Formula, Space group, Case, experimental value, Theory, Calculated smallest direct gap [eV]
AuBiBr4, Cmmm, -, -, HSE06@PBE, 1.408
ScN, P63mc, on the lattice of InN, "unstrained ScN (rock-salt, Fm-3m): smallest direct gap = 2.1 eV", DFT (PBE), 2.871
AsF5, I4/m, -1.6% (001) biaxial strain, -, r2SCAN+D4, 5.317
SrMgSe2, R-3m, +0.75% (0001) biaxial strain, -, HSE06@PBE, 3.200